First-principles data

compound  space group  system  theory  remark  work function change relative to the clean surface [eV]
cubic aluminum  No. 225  solute Cu on the (111) surface, unreconstructed stepped (332) surface, 13.1 Å wide terraces, close-packed B steps with triangular microfacets, one first-layer Al at the step bottom replaced by Cu every 8.5 Å along the step  PBEsol  converged only to about 0.04 eV  -0.01
cubic rhodium metal  No. 225  solute Al on the (111) surface, substitutional Al in the Rh edge row of a close-packed step (type B, triangular microfacet), Al–Al spacing 8.0 Å along the step, unreconstructed vicinal (332) with 12.3 Å terraces  PBEsol  converged only to about 0.04 eV  0.02
cubic copper  No. 225  solute Sb on the (111) surface, unreconstructed stepped (332) surface, 11.7 Å wide terraces, close-packed B steps with triangular microfacets, one first-layer Cu at the step bottom replaced by Sb every 7.6 Å along the step  PBEsol  converged only to about 0.04 eV  0.08
cubic cobalt  No. 225  solute Cu on the (111) surface, substitutional Cu in the Co edge row of a close-packed step (type B, triangular microfacet), Cu–Cu spacing 7.3 Å along the step, unreconstructed vicinal (332) with 11.3 Å terraces  PBEsol  converged only to about 0.04 eV  0.01
cubic molybdenum  No. 229  solute Ga on the (110) surface, unreconstructed vicinal (5 4 -1) surface, steps along [1-11], terrace width 11.5 Å, one Ga per 8.1 Å of step length, Ga substituting for a step-edge Mo atom  PBEsol  converged only to about 0.04 eV  -0.01
cubic platinum  No. 225  solute Co on the (111) surface, Co adatom attached to the close-packed B-type step (triangular microfacet) of unreconstructed vicinal (332), terrace width 12.8 Å, one Co per 8.3 Å of step  PBEsol  converged only to about 0.04 eV  -0.15